compound	symmetry	system	method	remark	result
Ni₃CoPt₂	Pm, no. 6	-	r2SCAN	-	net magnetization 0.8 μB per atom
Hf₄C₃O	Cmmm, no. 65	B_C center (site 1 of 2), 1 in 12	PBEsol	-	density of electronic states g(E) within roughly 0.4 eV on either side of the Fermi level 0.229 states/eV per atom
FrRhF₆(112̄0) surface	R3̄, no. 148	12.0 Å film	r2SCAN	-	net magnetization 0.2 μB per atom
LaPtAs	P63/mmc	-	vdW-DF-cx	-	density of electronic states g(E) within roughly 0.4 eV on either side of the Fermi level 0.351 states/eV per atom
La₂GaAl₂Ge	P6̄m2, no. 187	-	PET-OMAD-S (machine-learned potential)	-	VRH shear modulus G 43.37 GPa; polycrystalline Young's modulus (Hill) 106.7 GPa; C11 131.5 GPa; C12 47.53 GPa; C13 36.85 GPa; C33 96.36 GPa
Cd₆Zn₂SSe₇	P3m1, no. 156	neutral Sᵢ center, 48-atom cell, from the pure elements	MACE-MPA-0+D3(BJ) (machine-learned potential)	-	E_form 0.7 eV
Hf₅Co₂Pt	Fmmm, no. 69	Ag_Pt center, 1 in 4	PBEsol	-	density of electronic states g(E) within roughly 0.4 eV on either side of the Fermi level 0.993 states/eV per atom
SrInB₂O₆	R3̄, no. 148	Sn_In center, 1 in 4	vdW-DF-C09	doubtful: it includes the strain energy of another functional's geometry	substitution energy E_sub -1.8 eV
Hg₇STe₆	I4̄m2, no. 119	neutral V_Hg center (site 1 of 4), 28-atom cell	r2SCAN	doubtful: the moment doesn't fit the electron count, so bands are partly filled on this k-mesh	net spin magnetic moment per cell 0.500 Bohr magnetons; highest spin magnetic moment among all atomic sites 0.069 Bohr magnetons
CdHgTe₂(112̄0) surface	P3m1, no. 156	4.6 Å film	HSE03	-	ionization potential (IP) 5.7 eV
LaZn₂GaGe	P4/nmm, no. 129	neutral Ge_Ga center, 40-atom cell, from the pure elements	r²SCAN+D3(BJ)-ATM+SOC	-	E_form 0.4 eV
BaAuZn2Ge	I4mm	neutral Zn vacancy, 25-atom cell, from the pure elements	r²SCAN+SOC	doubtful: it includes the strain energy of another functional's geometry	E_form 0.8 eV
wolframite-type MgWO4	P2/c	As substituting for O (next to 1 W), 1 in 16	HSE06	-	unit cell dimension a 4.868 Å; b lattice parameter 6.377 Å; unit-cell edge length c 4.930 Å; mean nearest-neighbor distance d_NN of the dopant site 1.981 Å; change in average atomic volume 14.51 %
NbRh	P4/mmm	-	HISS	-	density of electronic states g(E) within roughly 0.4 eV on either side of the Fermi level 0.696 states/eV per atom
RhNi(100) surface	I4₁/amd, no. 141	5.4 Å film	PBEsol	-	γ_surf 2.7 J/m2
HfV₃Al₂C₂	P3m1, no. 156	-	AM05	-	density of electronic states g(E) within roughly 0.4 eV on either side of the Fermi level 0.532 states/eV per atom